formula, space group, functional, non-polar reference's energy above the crystal [meV/atom]
Ag₃P₁₁, "Cm, monoclinic", r²SCAN, 168